Simulation summary

Compound	System	Functional	Remark	Solution energy at the easiest hop's saddle (against bulk V) [eV]
V atom inserted into amorphous Ta$_{50}$Si$_{20}$N$_{30}$	largest interstitial voids as initial sites, relaxed, arithmetic mean over sites	r2SCAN	this method missed its lab check; a learned potential made the glass; an estimate, as the glass settled further at some sites; single hops understate the barrier to diffusion	1.12